[r2SCAN molecular dynamics] bare Si(100) p(2x2) slab with tilted dimers, one impact of a neutral 25 eV H atom, normal impact, in-plane distance from the aim point 1.79 Å for outermost-layer Si and 0.84 Å for Si at depth 1.4 Å, sample at 0 K, depths referenced to the topmost host atom, negative outward (remark: the pseudopotentials make the closest collision's repulsion too low; one trajectory, not a mean): nearest-neighbor distance of the projectile at t = 0.1 fs = 3.08 Å, nearest-neighbor distance of the projectile at t = 1 fs = 2.59 Å, nearest-neighbor distance of the projectile at t = 1.9 fs = 2.17 Å, nearest-neighbor distance of the projectile at t = 2.8 fs = 1.86 Å, nearest-neighbor distance of the projectile at t = 3.7 fs = 1.66 Å, nearest-neighbor distance of the projectile at t = 4.6 fs = 1.17 Å
[r2SCAN molecular dynamics] rearranged amorphous Si3N4 with NH2 and NH groups, one impact of a neutral 50 eV Ar atom, 55° off-normal incidence, trajectory 1.34 Å from H 2.4 Å beneath the top and 1.36 Å from N 3.0 Å beneath the top, 0 K substrate, depths referenced to the uppermost host atom, positive downward, negative above it (remark: one trajectory, not a mean; a learned potential made the glass): nearest-neighbor distance of the projectile at t = 26.6 fs = 1.85 Å, nearest-neighbor distance of the projectile at t = 31.4 fs = 2.12 Å, nearest-neighbor distance of the projectile at t = 43.6 fs = 1.62 Å, nearest-neighbor distance of the projectile at t = 48.8 fs = 1.77 Å, nearest-neighbor distance of the projectile at t = 83.6 fs = 2.78 Å, nearest-neighbor distance of the projectile at t = 117.3 fs = 2.34 Å
[r2SCAN molecular dynamics] α-quartz SiO2(0001) with 9.7 geminal silanols per nm², after adding 2.8 HF per nm², one impact of a neutral 25 eV Ar atom, θ = 0°, aim point 0.1 Å from the topmost Si atom, impact parameters 1.57 Å to H at 1.6 Å above the top and 1.78 Å to O at 1.6 Å above the top, T = 0 K, depth positive below the host's topmost atom and negative above (remark: one trajectory, not a mean): nearest-neighbor distance of the projectile at t = 1.2 fs = 3.23 Å, nearest-neighbor distance of the projectile at t = 7.1 fs = 2.69 Å, nearest-neighbor distance of the projectile at t = 13 fs = 2.22 Å, nearest-neighbor distance of the projectile at t = 19 fs = 1.95 Å, nearest-neighbor distance of the projectile at t = 25.2 fs = 2.04 Å, nearest-neighbor distance of the projectile at t = 31.6 fs = 1.95 Å